DFT results

According to AMSET without the carriers' screening of phonons (r²SCAN's bands fitted to HSE06's, with spin-orbit coupling), orthorhombic B₃Ba₅CNO₉ (C222₁) has a mobility of holes at 900 K by AMSET of 0.0 cm²/(V s), a peak power factor with holes at 900 K by AMSET of 0.2 μW/(cm K²), a Seebeck coefficient with 10¹⁹ holes per cm³ at 900 K by AMSET of 556 μV/K, a peak figure of merit with holes at 900 K for an assumed lattice of 0.02, a mobility of holes at 900 K by AMSET along the second-best axis of 0.0 cm²/(V s) and a rate at which polar phonons scatter holes in the pure crystal at 900 K of 2638.4 per ps.

At the AMSET without the carriers' screening of phonons (r²SCAN's bands fitted to HSE06's, with spin-orbit coupling) level, tetragonal Ge₂O₆Zr (P4₂/mnm) (temperature: 900, bands: hse06, carriers: holes, doping: 19) shows a mobility of holes at 900 K by AMSET of 1 cm²/(V s), a mobility of holes at 900 K by AMSET along the second-best axis of 1 cm²/(V s), a share of polar phonons in the pure crystal's scattering of holes at 900 K of 100 %, a rate at which polar phonons scatter holes in the pure crystal at 900 K of 909.1 per ps, a mobility with 10¹⁹ holes per cm³ at 900 K by AMSET of 1 cm²/(V s) and a conductivity with 10¹⁹ holes per cm³ at 900 K by AMSET of 2 S/cm.

At the AMSET without the carriers' screening of phonons (r²SCAN's bands fitted to HSE06's, with spin-orbit coupling) level, Mg2ZnTe3 (Cc) shows a mobility of holes at 900 K by AMSET of 9 cm²/(V s), a peak power factor with holes at 900 K by AMSET of 10.5 μW/(cm K²), a Seebeck coefficient with 10¹⁹ holes per cm³ at 900 K by AMSET of 463 μV/K, a peak figure of merit with holes at 900 K for an assumed lattice of 0.68, a mobility of holes at 900 K by AMSET along the second-best axis of 9 cm²/(V s) and a rate at which polar phonons scatter holes in the pure crystal at 900 K of 217.4 per ps.

At the AMSET without the carriers' screening of phonons (r²SCAN's bands fitted to HSE06's, with spin-orbit coupling) level, monoclinic Zn₃In₂Te₆ (zinc indium telluride) (C2) (temperature: 900, bands: hse06, carriers: holes, doping: 19) shows a mobility of holes at 900 K by AMSET of 17 cm²/(V s), a mobility of holes at 900 K by AMSET along the second-best axis of 17 cm²/(V s), a share of polar phonons in the pure crystal's scattering of holes at 900 K of 91 %, a rate at which polar phonons scatter holes in the pure crystal at 900 K of 148.5 per ps, a mobility with 10¹⁹ holes per cm³ at 900 K by AMSET of 15 cm²/(V s) and a conductivity with 10¹⁹ holes per cm³ at 900 K by AMSET of 24 S/cm.

At the AMSET without the carriers' screening of phonons (r²SCAN's bands fitted to HSE06's, with spin-orbit coupling) level, orthorhombic Zn₃Sn₂O₇ (zinc tin oxide) (Cmc2₁) shows a mobility of holes at 900 K by AMSET of 0.0 cm²/(V s), a peak power factor with holes at 900 K by AMSET of 1.0 μW/(cm K²), a Seebeck coefficient with 10¹⁹ holes per cm³ at 900 K by AMSET of 613 μV/K, a peak figure of merit with holes at 900 K for an assumed lattice of 0.09, a mobility of holes at 900 K by AMSET along the second-best axis of 0.0 cm²/(V s) and a rate at which polar phonons scatter holes in the pure crystal at 900 K of 1697.9 per ps.

According to AMSET without the carriers' screening of phonons (r²SCAN's bands fitted to HSE06's, without spin-orbit coupling), chalcopyrite As₂BeSn (temperature: 900, bands: hse06, carriers: holes, doping: 19) has a mobility of holes at 900 K by AMSET of 93 cm²/(V s), a mobility of holes at 900 K by AMSET along the second-best axis of 95 cm²/(V s), a share of polar phonons in the pure crystal's scattering of holes at 900 K of 84 %, a rate at which polar phonons scatter holes in the pure crystal at 900 K of 45.3 per ps, a mobility with 10¹⁹ holes per cm³ at 900 K by AMSET of 69 cm²/(V s) and a conductivity with 10¹⁹ holes per cm³ at 900 K by AMSET of 110 S/cm.

At the AMSET without the carriers' screening of phonons (r²SCAN's bands fitted to HSE06's, with spin-orbit coupling) level, orthorhombic GeNa₂P₂ (Ibam) shows a mobility of holes at 900 K by AMSET of 1 cm²/(V s), a peak power factor with holes at 900 K by AMSET of 3.8 μW/(cm K²), a Seebeck coefficient with 10¹⁹ holes per cm³ at 900 K by AMSET of 542 μV/K, a peak figure of merit with holes at 900 K for an assumed lattice of 0.30, a mobility of holes at 900 K by AMSET along the second-best axis of 1 cm²/(V s) and a rate at which polar phonons scatter holes in the pure crystal at 900 K of 768.2 per ps.

At the AMSET without the carriers' screening of phonons (r²SCAN's bands fitted to HSE06's, with spin-orbit coupling) level, monoclinic La₂HgS₄ (lanthanum mercury sulfide) (C2/m) shows a mobility of holes at 900 K by AMSET of 0.0 cm²/(V s), a peak power factor with holes at 900 K by AMSET of 1.5 μW/(cm K²), a Seebeck coefficient with 10¹⁹ holes per cm³ at 900 K by AMSET of 571 μV/K, a peak figure of merit with holes at 900 K for an assumed lattice of 0.13, a mobility of holes at 900 K by AMSET along the second-best axis of 0.0 cm²/(V s) and a rate at which polar phonons scatter holes in the pure crystal at 900 K of 905.7 per ps.

According to AMSET without the carriers' screening of phonons (r²SCAN's bands fitted to HSE06's, with spin-orbit coupling), rhombohedral AsBrCa₂ (R3̄m) has a mobility of holes at 900 K by AMSET of 1 cm²/(V s), a peak power factor with holes at 900 K by AMSET of 4.9 μW/(cm K²), a Seebeck coefficient with 10¹⁹ holes per cm³ at 900 K by AMSET of 539 μV/K, a peak figure of merit with holes at 900 K for an assumed lattice of 0.35, a mobility of holes at 900 K by AMSET along the second-best axis of 1 cm²/(V s) and a rate at which polar phonons scatter holes in the pure crystal at 900 K of 807.3 per ps.

At the AMSET without the carriers' screening of phonons (r²SCAN's bands fitted to HSE06's, with spin-orbit coupling) level, monoclinic PbCu₂O₂ (lead copper oxide) (C2/c) (temperature: 900, bands: hse06, carriers: holes, doping: 19) shows a mobility of holes at 900 K by AMSET of 1 cm²/(V s), a mobility of holes at 900 K by AMSET along the second-best axis of 1 cm²/(V s), a share of polar phonons in the pure crystal's scattering of holes at 900 K of 94 %, a rate at which polar phonons scatter holes in the pure crystal at 900 K of 801.5 per ps, a mobility with 10¹⁹ holes per cm³ at 900 K by AMSET of 1 cm²/(V s) and a conductivity with 10¹⁹ holes per cm³ at 900 K by AMSET of 1 S/cm.

According to AMSET without the carriers' screening of phonons (r²SCAN's bands fitted to HSE06's, with spin-orbit coupling), chalcopyrite-type zinc tin diphosphide has a mobility of holes at 900 K by AMSET of 53 cm²/(V s), a peak power factor with holes at 900 K by AMSET of 66.7 μW/(cm K²), a Seebeck coefficient with 10¹⁹ holes per cm³ at 900 K by AMSET of 479 μV/K, a peak figure of merit with holes at 900 K for an assumed lattice of 2.10, a mobility of holes at 900 K by AMSET along the second-best axis of 53 cm²/(V s) and a rate at which polar phonons scatter holes in the pure crystal at 900 K of 59.6 per ps.

According to AMSET without the carriers' screening of phonons (r²SCAN's bands fitted to HSE06's, with spin-orbit coupling), SrGa4Se7 (Pmn21) has a mobility of holes at 900 K by AMSET of 1 cm²/(V s), a peak power factor with holes at 900 K by AMSET of 2.2 μW/(cm K²), a Seebeck coefficient with 10¹⁹ holes per cm³ at 900 K by AMSET of 516 μV/K, a peak figure of merit with holes at 900 K for an assumed lattice of 0.18, a mobility of holes at 900 K by AMSET along the second-best axis of 1 cm²/(V s) and a rate at which polar phonons scatter holes in the pure crystal at 900 K of 776.0 per ps.

According to AMSET without the carriers' screening of phonons (r²SCAN's bands fitted to HSE06's, with spin-orbit coupling), tetragonal AgZn₂InS₄ (silver zinc indium sulfide) (I4̄) (temperature: 900, bands: hse06, carriers: holes, doping: 19) has a mobility of holes at 900 K by AMSET of 4 cm²/(V s), a mobility of holes at 900 K by AMSET along the second-best axis of 4 cm²/(V s), a share of polar phonons in the pure crystal's scattering of holes at 900 K of 93 %, a rate at which polar phonons scatter holes in the pure crystal at 900 K of 356.0 per ps, a mobility with 10¹⁹ holes per cm³ at 900 K by AMSET of 4 cm²/(V s) and a conductivity with 10¹⁹ holes per cm³ at 900 K by AMSET of 6 S/cm.

At the AMSET without the carriers' screening of phonons (r²SCAN's bands fitted to HSE06's, with spin-orbit coupling) level, clinopyroxene CaGe₂MgO₆ shows a mobility of holes at 900 K by AMSET of 0.0 cm²/(V s), a peak power factor with holes at 900 K by AMSET of 1.1 μW/(cm K²), a Seebeck coefficient with 10¹⁹ holes per cm³ at 900 K by AMSET of 587 μV/K, a peak figure of merit with holes at 900 K for an assumed lattice of 0.09, a mobility of holes at 900 K by AMSET along the second-best axis of 0.0 cm²/(V s) and a rate at which polar phonons scatter holes in the pure crystal at 900 K of 1418.6 per ps.

According to AMSET without the carriers' screening of phonons (r²SCAN's bands fitted to HSE06's, with spin-orbit coupling), GeSe2 (Fdd2) has a mobility of holes at 900 K by AMSET of 0.0 cm²/(V s), a peak power factor with holes at 900 K by AMSET of 2.2 μW/(cm K²), a Seebeck coefficient with 10¹⁹ holes per cm³ at 900 K by AMSET of 623 μV/K, a peak figure of merit with holes at 900 K for an assumed lattice of 0.18, a mobility of holes at 900 K by AMSET along the second-best axis of 0.0 cm²/(V s) and a rate at which polar phonons scatter holes in the pure crystal at 900 K of 431.1 per ps.

According to AMSET without the carriers' screening of phonons (r²SCAN's bands fitted to HSE06's, with spin-orbit coupling), tetragonal ScIn₃S₆ (scandium indium sulfide) (I4₁/amd) (temperature: 900, bands: hse06, carriers: holes, doping: 19) has a mobility of holes at 900 K by AMSET of 3 cm²/(V s), a mobility of holes at 900 K by AMSET along the second-best axis of 5 cm²/(V s), a share of polar phonons in the pure crystal's scattering of holes at 900 K of 95 %, a rate at which polar phonons scatter holes in the pure crystal at 900 K of 379.9 per ps, a mobility with 10¹⁹ holes per cm³ at 900 K by AMSET of 3 cm²/(V s) and a conductivity with 10¹⁹ holes per cm³ at 900 K by AMSET of 4 S/cm.

According to AMSET without the carriers' screening of phonons (r²SCAN's bands fitted to HSE06's, with spin-orbit coupling), monoclinic Ba₃P₁₄ (barium phosphide) (P2₁/c) has a mobility of holes at 900 K by AMSET of 0.0 cm²/(V s), a peak power factor with holes at 900 K by AMSET of 1.3 μW/(cm K²), a Seebeck coefficient with 10¹⁹ holes per cm³ at 900 K by AMSET of 564 μV/K, a peak figure of merit with holes at 900 K for an assumed lattice of 0.11, a mobility of holes at 900 K by AMSET along the second-best axis of 0.0 cm²/(V s) and a rate at which polar phonons scatter holes in the pure crystal at 900 K of 958.7 per ps.

According to AMSET without the carriers' screening of phonons (r²SCAN's bands fitted to HSE06's, with spin-orbit coupling), chalcopyrite MgP₂Sn has a mobility of holes at 900 K by AMSET of 17 cm²/(V s), a peak power factor with holes at 900 K by AMSET of 32.0 μW/(cm K²), a Seebeck coefficient with 10¹⁹ holes per cm³ at 900 K by AMSET of 508 μV/K, a peak figure of merit with holes at 900 K for an assumed lattice of 1.40, a mobility of holes at 900 K by AMSET along the second-best axis of 16 cm²/(V s) and a rate at which polar phonons scatter holes in the pure crystal at 900 K of 122.6 per ps.

According to AMSET without the carriers' screening of phonons (r²SCAN's bands fitted to HSE06's, with spin-orbit coupling), Ca3CdO4 (Pmmn) has a mobility of holes at 900 K by AMSET of 1 cm²/(V s), a peak power factor with holes at 900 K by AMSET of 6.1 μW/(cm K²), a Seebeck coefficient with 10¹⁹ holes per cm³ at 900 K by AMSET of 583 μV/K, a peak figure of merit with holes at 900 K for an assumed lattice of 0.46, a mobility of holes at 900 K by AMSET along the second-best axis of 0.0 cm²/(V s) and a rate at which polar phonons scatter holes in the pure crystal at 900 K of 757.6 per ps.

At the AMSET without the carriers' screening of phonons (r²SCAN's bands fitted to HSE06's, with spin-orbit coupling) level, Ruddlesden–Popper O₇Sn₂Sr₃ (Cmc2₁) shows a mobility of holes at 900 K by AMSET of 0.0 cm²/(V s), a peak power factor with holes at 900 K by AMSET of 0.9 μW/(cm K²), a Seebeck coefficient with 10¹⁹ holes per cm³ at 900 K by AMSET of 643 μV/K, a peak figure of merit with holes at 900 K for an assumed lattice of 0.08, a mobility of holes at 900 K by AMSET along the second-best axis of 0.0 cm²/(V s) and a rate at which polar phonons scatter holes in the pure crystal at 900 K of 1438.5 per ps.

At the AMSET without the carriers' screening of phonons (r²SCAN's bands fitted to HSE06's, with spin-orbit coupling) level, tetragonal ZnBeSe₂ (zinc beryllium selenide) (I4̄2d) shows a mobility of holes at 900 K by AMSET of 11 cm²/(V s), a peak power factor with holes at 900 K by AMSET of 17.0 μW/(cm K²), a Seebeck coefficient with 10¹⁹ holes per cm³ at 900 K by AMSET of 468 μV/K, a peak figure of merit with holes at 900 K for an assumed lattice of 0.80, a mobility of holes at 900 K by AMSET along the second-best axis of 11 cm²/(V s) and a rate at which polar phonons scatter holes in the pure crystal at 900 K of 207.1 per ps.

At the AMSET without the carriers' screening of phonons (r²SCAN's bands fitted to HSE06's, with spin-orbit coupling) level, tetragonal Cu₂GaAlSe₄ (copper gallium aluminum selenide) (I4̄) shows a mobility of holes at 900 K by AMSET of 14 cm²/(V s), a peak power factor with holes at 900 K by AMSET of 26.7 μW/(cm K²), a Seebeck coefficient with 10¹⁹ holes per cm³ at 900 K by AMSET of 504 μV/K, a peak figure of merit with holes at 900 K for an assumed lattice of 1.17, a mobility of holes at 900 K by AMSET along the second-best axis of 13 cm²/(V s) and a rate at which polar phonons scatter holes in the pure crystal at 900 K of 128.3 per ps.

At the AMSET without the carriers' screening of phonons (r²SCAN's bands fitted to HSE06's, with spin-orbit coupling) level, RbBi4Se7 (C2/m) shows a mobility of holes at 900 K by AMSET of 1 cm²/(V s), a peak power factor with holes at 900 K by AMSET of 4.2 μW/(cm K²), a Seebeck coefficient with 10¹⁹ holes per cm³ at 900 K by AMSET of 479 μV/K, a peak figure of merit with holes at 900 K for an assumed lattice of 0.32, a mobility of holes at 900 K by AMSET along the second-best axis of 1 cm²/(V s) and a rate at which polar phonons scatter holes in the pure crystal at 900 K of 629.2 per ps.

At the AMSET without the carriers' screening of phonons (r²SCAN's bands fitted to HSE06's, with spin-orbit coupling) level, hexagonal BO₃SbSr₃ (P6₃/mmc) shows a mobility of holes at 900 K by AMSET of 1 cm²/(V s), a peak power factor with holes at 900 K by AMSET of 3.3 μW/(cm K²), a Seebeck coefficient with 10¹⁹ holes per cm³ at 900 K by AMSET of 589 μV/K, a peak figure of merit with holes at 900 K for an assumed lattice of 0.27, a mobility of holes at 900 K by AMSET along the second-best axis of 1 cm²/(V s) and a rate at which polar phonons scatter holes in the pure crystal at 900 K of 927.2 per ps.